Calculated properties

SevenNet-0 (machine-learned potential) run on Ag₂MnSiS₄ in No. 121 finished: bulk modulus = 50 GPa
DFT (PBEsol) run on HfNb₂WN₄ in No. 187 finished: bulk modulus = 334 GPa
DFT (PBEsol) run on Mg₅Zr₃Ta in No. 44 finished: bulk modulus = 61 GPa
EAM (force field) run on Co₂Pt₅Ni₃ in No. 12 finished: bulk modulus = 222 GPa
DFT (PBEsol) run on PtTe₅ in No. 10 finished: bulk modulus = 45 GPa
DFT (PBEsol) run on Y3Ga2Sn2 in C2/m finished: bulk modulus = 73 GPa
PET-OMAD-S (machine-learned potential) run on Cd₃Zn₃S₂Te₄ in No. 6 finished: bulk modulus = 49 GPa
DFT (PBEsol) run on Y₂TaNbO₈ in No. 3 finished: bulk modulus = 160 GPa
PET-OMat-S (machine-learned potential) run on MnCo₃Al₂ in No. 123 finished: bulk modulus = 177 GPa
PET-OMat-S (machine-learned potential) run on RbSe₃ in No. 2 finished: bulk modulus = 8 GPa
DFT (PBEsol) run on HfZr₅C₃O₂ in No. 8 finished: bulk modulus = 200 GPa
PET-OMat-S (machine-learned potential) run on K₄FeOsRu₂O₁₂ in No. 160 finished: bulk modulus = 138 GPa
DFT (r2SCAN) run on YZr3Cu2 in P4mm finished: bulk modulus = 94 GPa
PET-OMAD-S (machine-learned potential) run on In₂Ag₂Au₂BiSb in No. 38 finished: bulk modulus = 77 GPa
PET-OMat-S+D3(BJ) (machine-learned potential) run on Sr₃Al₂MoO₉ in No. 164 finished: bulk modulus = 161 GPa
PET-OMat-S (machine-learned potential) run on MgCd₃Zn₂Te₄S₂ in No. 8 finished: bulk modulus = 42 GPa
PET-OMAD-S (machine-learned potential) run on WInO₄ in No. 47 finished: bulk modulus = 185 GPa
MACE-MPA-0 (machine-learned potential) run on LaIr₂SnSb in No. 129 finished: bulk modulus = 120 GPa
DFT (r2SCAN) run on MnCo₆P₄ in No. 187 (remark: doubtful) finished: bulk modulus = 212 GPa
DFT (PBEsol) run on CdBe₂HgTe₄ in No. 121 finished: bulk modulus = 50 GPa
DFT (PBEsol) run on RaSr₂S₃ in No. 164 finished: bulk modulus = 49 GPa
PET-MAD-S 1.6 (machine-learned potential) run on SnGeSi₅C in No. 82 finished: bulk modulus = 94 GPa
DFT (PBEsol) run on CaLa2AgAu5 in Amm2 finished: bulk modulus = 72 GPa
Stillinger-Weber (force field) run on Zn3Hg5Se4Te4 in Cm finished: bulk modulus = 53 GPa